Computed values

| Formula | Space group | Method | Highest zone-centre vibration of the computed cell [cm⁻¹] |
|---|---|---|---|
| HfIn2N3 | Immm | PET-OMat-S (machine-learned potential) | 453.4 |